When F loss from SiF₂I₂* to give SiFI₂* and F* on the Si-terminated (210) facet of HfSi (axis convention b < c < a) is calculated with RPBE//rev-vdW-DF2 (remark: not checked against measurements; an adsorbate has partly split), the reaction energy E_rxn, non-interacting separate adsorbates is -1.06 eV.